Computed values

Within HSE06 ΔSCF on r2SCAN+rVV10 geometries, an I atom (bonded to Si) of intact adsorbed SiH2I2 on bare (10-10) face of AlN (coverage 1.08 per nm²) (remark: not checked against measurements; at best metastable, as a reacted form is lower) is found to have an I 3d5/2 binding energy shift relative to I bonded to Si in gas-phase SiH2I2 of -1.45 eV.
Within r2SCAN ΔSCF on r2SCAN+rVV10 geometries, an I atom (in I3Sn; bonded to Sn) of the adsorbed product of the step O-H* + SnI4 → O-SnI3* + HI on hydroxylated (0001) surface of wurtzite ZnO with 5.6 bridging OH groups per nm² (coverage 0.92 per nm²) (remark: not checked against measurements; the slab has an unscreened polarization field; the product may have lower forms; less sure, as electrons probably drifted into a level that the hole pulls down) is found to have an I 3d5/2 binding energy shift relative to I bonded to Sn in gas-phase SnI4 of -3.01 eV and an electronic relaxation part of the iodine 3d5/2 XPS shift, referenced to I attached to Sn in SnI4 vapour of -1.29 eV.
An I atom (bonded to Si, and to Al of the surface) of intact adsorbed SiH2I2 on non-crystalline Al2O3 carrying 7.2 fluorine atoms per nm² of surface (coverage 0.90 per nm²) was studied in HSE06 ΔSCF on r2SCAN+rVV10 geometries (remark: not checked against measurements; one small patch, and a learned potential made the glass; the surface is metastable, as it has a lower form), where its I 3d5/2 binding energy shift relative to I bonded to Si in gas-phase SiH2I2 equals 0.49 eV.
An I atom (bonded to Al; accepting an H bond from O; one of 3 alike) of intact adsorbed AlI3 on α-cristobalite SiO2(101) with 4.9 single silanols per nm² (coverage 0.61 per nm²) was studied in HSE06 ΔSCF on r2SCAN+rVV10 geometries (remark: not checked against measurements), where its I 3d5/2 binding energy shift relative to I bonded to Al in gas-phase AlI3 equals -0.92 eV.
An I atom (bonded to Co and Si of the surface) of reacted HfI4 (split into HfI3 (on Co and Si) and I (on Co and Si)) on bare CoSi2(111), ending in a Si-Co-Si trilayer (coverage 0.91 per nm²) was studied in RPBE ΔSCF on r2SCAN+rVV10 geometries (remark: not checked against measurements; other products may be lower), where its ΔBE(I 3d5/2) vs. I bonded to Hf in HfI4(g) (adsorbate-free surface work function Φ added) equals -1.82 eV.
Within HSE06 ΔSCF on r2SCAN+rVV10 geometries, an I atom (bonded to Ge of the surface) of reacted HI (split into I (on Ge) and H (on Ge)) on clean Ge(100)-p(2×2) with buckled dimers (coverage 0.78 per nm²) (remark: not checked against measurements; other products may be lower) is found to have an I 3d5/2 binding energy shift relative to I bonded to H in gas-phase HI of -3.62 eV.